First-principles data

crystal & symmetry & system & functional & result \\
\hline
magnesium titanium oxide Mg₆TiO₈ & Cmcm & - & r²SCAN & E_form -3.03 eV atom⁻¹ \\
titanium dioxide & C2/m & (111̄) face, on: cation & r²SCAN+U & H₂O adsorption energy at a metal or metalloid cation site -0.92 eV; NH₃ adsorption energy at a metal or metalloid cation site -1.21 eV; E_ads(H₂O) − E_ads(NH₃) on a metal or metalloid ion 0.28 eV \\